RuPtAl4 (space group R-3m) by BEEF-vdW (remark: doubtful: it includes the strain energy of another functional's geometry) → ΔH$_{f}$ -0.56 eV atom⁻¹
Cs$_{2}$LuAgCl$_{6}$ (space group No. 225), neutral vacancy on the Ag sublattice, cell size N$_{atoms}$ = 40 by r2SCAN → theoretical largest spacing between adjacent energy levels near the Fermi level 4.380 eV, theoretical ε(lowest unoccupied) − ε(highest occupied) 0.000 eV
Sc$_{2}$AsSe (space group No. 166) by PBEsol → lowest q = 0 optical phonon frequency ν$_{opt}$ (minus sign if imaginary) 161.7 cm^-1
TiIr2In (space group P4/mmm) by MACE-MPA-0 (machine-learned potential) → average volume per atom 16.3 Å3/atom
Sc$_{3}$ZnGa$_{2}$ (space group No. 123), neutral vacancy on the Ga sublattice, supercell size: 24 atoms, reference: pure elements by PET-OMAD-S (machine-learned potential) → defect formation energy 1.66 eV
Mg$_{2}$Cd$_{2}$ZnS$_{5}$(010) slab (space group No. 8), d$_{slab}$ = 6.0 Å by HSE06 → mean nearest-neighbour distance 2.377 Å, extent of the slab's atomic coordinates along the surface normal 4.373 Å, shortest interatomic distance 2.258 Å
Sc$_{4}$IrCo$_{2}$(0001) slab (space group No. 166), d$_{slab}$ = 14.2 Å by PET-OMat-S (machine-learned potential) → γ$_{surf}$ 0.88 J/m²
Ag$_{3}$Cu (space group No. 123) by r2SCAN+SOC → ΔH$_{f}$ 0.06 eV atom⁻¹
TaNbCo$_{4}$ (space group No. 36) by PBEsol → density 11.54 g/cc, mean nearest-neighbour distance 2.472 Å, average distance between Ta and its 16 nearest neighbours 2.784 Å, average distance between Nb and its 16 nearest neighbours 2.785 Å
Si2C (space group Cm) by mBEEF → DOS within ~0.4 eV of E$_{F}$ 0.102 states/eV per atom
MnCoNi$_{2}$ (space group No. 139) by PET-OMat-S (machine-learned potential) → average volume per atom 11.3 Å3/atom
LaSnSbO6 (space group #149) by r2SCAN (remark: doubtful) → hole effective mass (harmonic mean over directions) 2.957 m0